At the rev-vdW-DF2 level, atomic oxygen incorporated interstitially just below the (10-11)-oriented Ru surface (oxygen overlayer of 15.1 atoms/nm² (10 per cell), most loosely bound atom at its most stable interstitial site within a depth of 2.15 Å, others left adsorbed) shows a maximum displacement of a substrate atom due to all O atoms in the supercell of 0.57 angstrom and an E_strain of the host lattice (whole cell, due to all O atoms) of 3.31 eV.
At the rev-vdW-DF2 level, atomic P on the Si/Ti-terminated Ti5Si3(0001) surface (2.1 P atoms/nm², most stable site) shows a maximum host-atom displacement Δr_max of 0.30 angstrom and an energy penalty for host lattice deformation of 0.25 eV.
At the rev-vdW-DF2 level, subsurface B_i beneath Al/Ru-terminated RuAl(110) (1.3 B atoms/nm², lowest-energy site 2.15–4.3 Å below the surface) shows a maximum host-atom displacement Δr_max of 0.62 angstrom and an energy penalty for host lattice deformation of 1.55 eV.
According to rev-vdW-DF2, the transition state for diffusion of B into the Ni-terminated δ-Ni2Si(100) surface (b < a < c, 1.9 × 10¹⁴ cm⁻² B, connecting the most stable on-surface and ≤2.15 Å subsurface sites) has a maximum host-atom displacement Δr_max of 1.34 angstrom and an energy penalty for host lattice deformation of 1.28 eV.
According to rev-vdW-DF2, Cl occupying an interstitial site under the Si-terminated (10-11) surface of hex-MoSi₂ (Cl: 1.4 at./nm², strongest-binding site ≤ 2.15 Å deep) (remark: metastable, as a structure with a displaced host atom lies over 1 eV lower) has a maximum host-atom displacement Δr_max of 1.01 angstrom and an energy penalty for host lattice deformation of 4.20 eV.
According to rev-vdW-DF2, the transition state for diffusion of N into the Si-terminated MnP-type RhSi(011) surface (axes b < a < c, the most weakly bound atom of an adsorbed layer of 5.1 N atoms/nm² (4 per cell), with the others left on the surface, between its most stable site on the surface and that up to 2.15 Å deep) (remark: the saddle leads to a state with another adatom moved) has a maximum displacement of a substrate atom due to all N atoms in the supercell of 2.14 angstrom and an E_strain of the host lattice (whole cell, due to all N atoms) of 5.31 eV.
According to rev-vdW-DF2, O absorbed interstitially just under the Si-terminated IrSi(011) surface (axes b < a < c, weakest-bound O of an adlayer of 10.2 atoms/nm² (8 per cell) moved below the surface to its most stable site 2.15 to 4.3 Å deep, other O atoms left on the surface) (remark: the layer reconstructs the surface, and other reconstructions may be lower) has a maximum displacement of a substrate atom due to all O atoms in the supercell of 3.18 angstrom and an E_strain of the host lattice (whole cell, due to all O atoms) of 11.45 eV.
At the rev-vdW-DF2 level, subsurface F_i at the Si/Ti-terminated C54-TiSi₂(131) surface (axes a < b < c, the most weakly bound atom of an adsorbed layer of 9.5 F atoms/nm² (7 per cell), with the others left on the surface, most stable site up to 2.15 Å deep) (remark: metastable, as a structure with a displaced host atom lies over 1 eV lower) shows a maximum displacement of a substrate atom due to all F atoms in the supercell of 0.62 angstrom and an E_strain of the host lattice (whole cell, due to all F atoms) of 2.42 eV.
At the rev-vdW-DF2 level, the transition state for diffusion of S into the stepped Mo(321) surface (1.8 S atoms/nm², between its most stable site on the surface and that 2.15 to 4.3 Å deep) (remark: the saddle leads to a state with a displaced host atom) shows a maximum host-atom displacement Δr_max of 1.99 angstrom and an energy penalty for host lattice deformation of 6.35 eV.
According to rev-vdW-DF2, S at a subsurface interstitial site of the N-terminated ε-phase TaN(10-11) surface (1.2 S atoms/nm², lowest-energy site 2.15–4.3 Å below the surface) has a maximum host-atom displacement Δr_max of 0.35 angstrom and an energy penalty for host lattice deformation of 3.20 eV.
At the rev-vdW-DF2 level, the TS geometry for migration of atomic oxygen into the CoSi₂(110) surface terminated by both Co and Si (adsorbed oxygen at 9.9 atoms per nm² (8 per cell), only the most loosely bound atom going subsurface, between its most favorable sites on the surface and at most 2.15 Å below it) (remark: the saddle leads to a state with a displaced host atom) shows a maximum displacement of a substrate atom due to all O atoms in the supercell of 2.78 angstrom and an E_strain of the host lattice (whole cell, due to all O atoms) of 4.69 eV.
According to rev-vdW-DF2, N absorbed interstitially just under the Al-terminated (001) surface of CuAl₂ (θ phase) (most favorable subsurface site in the 2.15–5 Å depth range for the most weakly adsorbed atom at a coverage of 5.5 N atoms per nm² (4 per supercell), the rest left on the surface) has a maximum displacement of a substrate atom due to all N atoms in the supercell of 0.86 angstrom and an E_strain of the host lattice (whole cell, due to all N atoms) of 1.25 eV.